First-principles data

Nb5MoC3N3 (P3m1) was studied in SevenNet-l3i5 (machine-learned potential) (remark: without LO-TO splitting), where its top optical phonon equals 774 cm-1.
Within PBE, niobium(IV) oxide (P42/mnm) (on the lattice of RuO2) is found to have a mean distance to the nearest neighbour of 1.942 Å and a mean distance from the Nb site to its 6 nearest neighbours of 1.982 Å.
Pb4SSe3 (P4/mmm) (-1.5% uniaxial strain along [001]) was studied in PBE, where its energy relative to the unstrained cell equals 2.697 meV/atom and its uniaxial stress, positive in tension equals -1.955 GPa.
RbPbI2Br (P4/mmm) (at 4 GPa) was studied in LDA, where its computed band gap equals 0.52 eV.
Mn2TeO6 (P42/mnm) (-3% uniaxial strain along [110]) was studied in PBEsol (remark: doubtful), where its density of states within about 0.4 eV of the Fermi level equals 0.259 states/eV per atom and its spin polarisation near the Fermi level equals -10.48 %.
Within PET-OMat-S (machine-learned potential), Pd2RuPtSi8 (Pmm2) is found to have a volume of 15.9 Å³/atom.
Within PBEsol, La2YAlO6 (P4/mmm) is found to have an energy of formation of -3.19 eV/atom.
Within revPBE, MnSi2 (I4/mcm) is found to have a density of states within about 0.2 eV of the Fermi level of 0.629 states/eV per atom.
Li2V3O4F4 (Pm) was studied in PBE+U, where its net moment equals 0.39 μB/atom.
HfTaWC (P-6m2) was studied in r²SCAN, where its volume equals 15.2 Å³/atom.
TiSi3O8 (C222) was studied in PBE, where its density equals 3.769 g/cm³, its mean distance to the nearest neighbour equals 1.804 Å, its lattice constant a equals 5.083 Å, its lattice constant b equals 8.857 Å, its lattice constant c equals 5.091 Å and its mean distance from the Si site to its 6 nearest neighbours equals 1.808 Å.
aluminium orthophosphate (I-4) (+2% biaxial strain in the (001) plane) was studied in PBEsol, where its static permittivity equals 3.8. When unstrained AlPO4 (phase not stated) is measured, the static permittivity is 3 (microwave dielectric ceramic).